Computed values

PBEsol gives InBi [P4/mmm] (at 4 GPa) a density of states within about 0.2 eV of the Fermi level of 0.554 states/eV per atom.

PBEsol gives NiCo6Fe2Sc3 [R-3m, rhombohedral] a density of states within about 0.4 eV of the Fermi level of 1.270 states/eV per atom, a spin polarisation near the Fermi level of -36.45 % and a largest spin moment on one atom of 2.151 μB.

PET-MAD-S 1.6 (machine-learned potential) gives Ag2GeS3 [Cmc21, orthorhombic] (-2.4% uniaxial strain parallel to [010]) an energy relative to the unstrained cell of 1.525 meV/atom and a uniaxial stress, positive in tension of -0.877 GPa.

HSE06 gives GeSi2 [P-3m1, trigonal] ((0001) biaxial strain, ε = +1.2%) a strain normal to the (0001) plane of -0.347 %.